rhombohedral K2SrC2O6 (R-3m), with the lattice vectors of K2CaC2O6 / PBEsol (remark: doubtful) / electron band mass 0.72 m_0
Ga3AlO6 (R3), +1.5% biaxial strain in the (0001) plane / PBE / electron band mass 0.25 m_0
hexagonal BaCl2, -1% uniaxial strain parallel to [11-20] / PBEsol / electron band mass 0.59 m_0
wurtzite AlP (P6_3mc), with the lattice vectors of GaP / PBE+D3 / electron band mass 0.33 m_0
wurtzite GaP / PBEsol / electron band mass 0.17 m_0 [experiment: GaP (zincblende, F-43m): electron mass 0.35 m_e]
monoclinic Rb3CuO2 (P2_1/c) / PBEsol / electron band mass 0.72 m_0
Cd3Ga2SnO8 (Cm), -1.2% biaxial strain in the (001) plane / r2SCAN+rVV10 / electron band mass 0.21 m_0
tetragonal HfZrO4 (P-4m2) / LDA / electron band mass 0.83 m_0
monoclinic Cu2PbO2 (C2/c), [001]–[010] shear strain: +2.25% / mBJ / electron band mass 0.46 m_0
monoclinic MgZnSi2N4 (Pc), +1.2% uniaxial strain parallel to [010] / vdW-DF2 / electron band mass 0.34 m_0
Ca3ZnF8 (Cmmm), -1.2% biaxial strain in the (100) plane / PBE / electron band mass 0.61 m_0
monoclinic Al2ScInN4 (P2/m) / r²SCAN (remark: doubtful) / electron band mass 0.59 m_0
ScAl2B5As8 (Cm) / LDA (remark: doubtful: the gap is so narrow that the bands may be inverted) / electron band mass 0.25 m_0
monoclinic Sc2Al3BN6 (Cm) / PBE / electron band mass 0.87 m_0
rhombohedral Li7TaO6 (R3), uniaxial strain ∥ [1-100]: +1.5%, transverse dimensions constant / PBE (remark: doubtful) / electron band mass 2.38 m_0
tetragonal Pb2HfTiO6 (P4/mmm) / PBEsol (remark: doubtful) / electron band mass 0.72 m_0
hexagonal GeSiO4 (P-6m2), P = 4 GPa / LAK / electron band mass 0.55 m_0
CuAlO2 (Pna21), +2% biaxial strain in the (010) plane / WC / electron band mass 0.61 m_0
La2YAl3O9 (Cmmm), +2% biaxial strain in the (001) plane / PBE / electron band mass 0.53 m_0
4H-GeC, biaxial ε_∥ = +2%, (0001) plane / SCAN / electron band mass 0.36 m_0
monoclinic Ge2SSe3 (C2) / r²SCAN / electron band mass 1.00 m_0
monoclinic WCrO6 (P2_1) / r²SCAN (remark: doubtful) / electron band mass 0.93 m_0
PbSnBr4 (P4/nmm) / r2SCAN+rVV10 / electron band mass 0.33 m_0
trigonal GaAl5As6 (P3m1) / LDA / electron band mass 0.11 m_0
monoclinic Li2MnO3, -0.8% uniaxial strain parallel to [010] / LDA (remark: doubtful) / electron band mass 3.17 m_0
rhombohedral La2LuAlO6 (R-3) / PBE (remark: doubtful) / electron band mass 4.03 m_0
orthorhombic AlB2N3 (Amm2) / revPBE / electron band mass 0.53 m_0
hexagonal BN, biaxially strained by +2% in the (0001) plane, cell otherwise fixed / LDA / electron band mass 0.50 m_0
LiLaHfTiO6 (F-43m) / r²SCAN (remark: doubtful) / electron band mass 0.67 m_0
orthorhombic KScZr2O6 (Amm2) / r²SCAN / electron band mass 1.64 m_0
tetragonal Cu2InAlTe4 (I-4) / BLYP+D3 / electron band mass 0.06 m_0
Mg2Zn2S2SeTe (P1), -3% biaxial strain in the (001) plane / PBE / electron band mass 0.19 m_0